Calculated properties

Q: What does PBE0-D3(BJ) give for gaseous CH3NH2?
A: The shortest C-H bond length is 1.090 angstrom, the longest C–H bond distance is 1.10 angstrom, the C-N interatomic distance is 1.45 angstrom and the N-H interatomic distance is 1.01 angstrom.

Q: What does PBE0-D3(BJ) give for gaseous Hacac (Hacac: acetylacetone (enol))?
A: The shortest C-H bond length is 1.080 angstrom, the longest C–H bond distance is 1.09 angstrom, the shortest C-C bond length is 1.370 angstrom, the maximum C-C bond length is 1.50 angstrom, the shortest C-O bond length is 1.240 angstrom and the longest C–O bond distance is 1.31 angstrom.

Q: What does PBE0-D3(BJ) give for gaseous cyclo[C(CCH)CHCHCHCHCH]?
A: The shortest C-H bond length is 1.060 angstrom, the longest C–H bond distance is 1.08 angstrom, the shortest C-C bond length is 1.200 angstrom and the maximum C-C bond length is 1.42 angstrom.

Q: What does PBE0-D3(BJ) give for gaseous MeCpH (MeCpH: 1-methylcyclopentadiene)?
A: The shortest C-H bond length is 1.080 angstrom, the longest C–H bond distance is 1.10 angstrom, the shortest C-C bond length is 1.340 angstrom and the maximum C-C bond length is 1.50 angstrom.

Q: What does PBE0-D3(BJ) give for gaseous cyclo[C(CH3)CH2CH2CHCHCH]?
A: The shortest C-H bond length is 1.080 angstrom, the longest C–H bond distance is 1.10 angstrom, the shortest C-C bond length is 1.330 angstrom and the maximum C-C bond length is 1.52 angstrom.

Task: estimate the PBE0-D3(BJ) result for gaseous SiI3N(CH3)2.
Answer: shortest C-H bond length 1.090 angstrom, longest C–H bond distance 1.10 angstrom, C-N interatomic distance 1.45 angstrom, Si-N interatomic distance 1.70 angstrom, shortest Si-I bond length 2.440 angstrom and longest Si–I bond distance 2.46 angstrom

Q: What does ωB97X-D3(BJ) give for gaseous Me-amd⁺ (singlet, rearranged, cation of: the neutral radical of the N,N'-dimethylacetamidinato ligand)?
A: The minimum C-H distance is 1.096 angstrom, the minimum C-N distance is 1.296 angstrom and the shortest C-C distance is 1.459 Å.

Task: estimate the PBE0-D3(BJ) result for gaseous CH2CCHC(CH2)OH.
Answer: shortest C-H bond length 1.080 angstrom, longest C–H bond distance 1.09 angstrom, shortest C-C bond length 1.300 angstrom, maximum C-C bond length 1.46 angstrom, C-O interatomic distance 1.35 angstrom and O-H interatomic distance 0.96 angstrom

Q: What does PBE0-D3(BJ) give for gaseous SiI3CH2CHCH2?
A: The shortest C-H bond length is 1.080 angstrom, the longest C–H bond distance is 1.09 angstrom, the shortest C-C bond length is 1.330 angstrom, the maximum C-C bond length is 1.49 angstrom, the Si-C interatomic distance is 1.88 angstrom and the shortest Si-I bond length is 2.430 angstrom.

Task: estimate the ωB97X-D3(BJ) result for gaseous AcOnBu⁺ (doublet, rearranged, cation of: butyl acetate).
Answer: minimum C-H distance 1.095 angstrom, shortest C-C distance 1.484 Å and minimum C-O distance 1.279 angstrom

Task: estimate the ωB97X-D3(BJ) result for gaseous EtSH⁻ (doublet, in loosely held pieces, anion of: ethanethiol) (remark: the ion is at best metastable).
Answer: minimum C-H distance 1.084 angstrom, C–C distance 1.487 angstrom and minimum S-H distance 1.343 angstrom